compound & symmetry & case & measured & functional & remark & result \\
\hline
tetragonal MgPt$_2$Ga & I4/mmm, tetragonal & - & - & SCAN+rVV10 & - & DOS within ~0.2 eV of E$_F$ 0.183 states/eV per atom; Fermi-surface average of v$_F$ 12.11 10⁵ m/s \\
tetragonal Ti$_2$V$_2$Pt & I4/mmm, tetragonal & - & - & LAK & - & DOS within ~0.2 eV of E$_F$ 0.974 states/eV per atom \\
3C-silver & - & (110)-plane biaxial strain: -0.75% & unstrained Ag (Fm-3m): plasma energy = 9.2 eV (Drude fit with constant interband permittivity) & LDA & - & DOS within ~0.2 eV of E$_F$ 0.254 states/eV per atom; Fermi-surface average of v$_F$ 14.42 10⁵ m/s; direction-averaged Drude plasma frequency 9.390 eV; directionally averaged resistivity–mean free path product 8.137 10⁻¹⁶ Ω m²; energy difference ΔE with respect to the unstrained lattice 1.002 meV atom⁻¹; ⟨σ$_∥$⟩ (tension positive) -1.529 GPa \\
LiBa2RuO6 & Fm-3m & - & - & r²SCAN+SOC & - & DOS within ~0.2 eV of E$_F$ 0.560 states/eV per atom \\
monoclinic ordered In$_{0.25}$Ga$_{0.5}$Al$_{0.25}$P & C2/m, monoclinic & at the lattice parameters of InGa$_2$AlAs$_4$ & - & OFR2 & - & DOS within ~0.2 eV of E$_F$ 0.356 states/eV per atom \\
tetragonal ordered CaIn$_{0.5}$Ga$_{0.5}$N & P4mm, tetragonal & under 9 GPa pressure & - & AM05 & - & DOS within ~0.2 eV of E$_F$ 0.135 states/eV per atom \\
NbWS4 & Amm2 & - & - & BEEF-vdW & - & DOS within ~0.2 eV of E$_F$ 0.478 states/eV per atom \\
infinite-layer CaCuO$_2$ & - & uniaxial strain ∥ [100]: -1% & - & rev-vdW-DF2 & - & DOS within ~0.2 eV of E$_F$ 0.178 states/eV per atom; Fermi-surface average of v$_F$ 6.680 10⁵ m/s; energy difference ΔE with respect to the unstrained lattice 0.900 meV atom⁻¹; uniaxial stress (tension positive) -2.428 GPa \\
tetragonal MnAgZnIn & P4mm, tetragonal & - & - & PBEsol & doubtful: it relaxed to a cell whose proportions differ from the given one's by over 8% & DOS within ~0.2 eV of E$_F$ 0.520 states/eV per atom; Fermi-surface average of v$_F$ 4.110 10⁵ m/s; spin polarisation in the vicinity of the Fermi level -16.29 %; largest on-site spin moment 3.005 μB \\
orthorhombic GePb$_5$C$_2$ & Pmm2, orthorhombic & - & - & LAK & doubtful & DOS within ~0.2 eV of E$_F$ 0.333 states/eV per atom \\
cubic FeNi$_2$Ge & Fm-3m, cubic & - & - & LDA & - & DOS within ~0.2 eV of E$_F$ 1.049 states/eV per atom; Fermi-surface average of v$_F$ 2.773 10⁵ m/s; spin polarisation in the vicinity of the Fermi level -55.06 %; largest on-site spin moment 2.463 μB \\
rhombohedral Zr$_3$CN & R32, rhombohedral & - & - & PBEsol & - & DOS within ~0.2 eV of E$_F$ 0.758 states/eV per atom; Voigt–Reuss–Hill shear modulus 99.27 GPa; isotropic Young's modulus in the Voigt–Reuss–Hill (VRH) scheme 255.1 GPa; second-order elastic constant C$_{11}$ 324.1 GPa; second-order elastic constant C$_{12}$ 150.6 GPa; second-order elastic constant C$_{13}$ 119.5 GPa \\